GaN, Mn substituting for Ga next to O substituting for N, charge +1, spin 2, about Cs symmetry, nucleus: Ga with 4 N at 1.93 to 1.95 Å, 3.23 Å from the atom with the most spin, mean of 2 alike by PBEsol on HSE06 geometries (remark: the isotropic part lacks core polarization) => Fermi contact term for ⁶⁹Ga 20.1 MHz, ⁶⁹Ga anisotropic hyperfine parameter b (A∥ = a + 2b) 1.31 MHz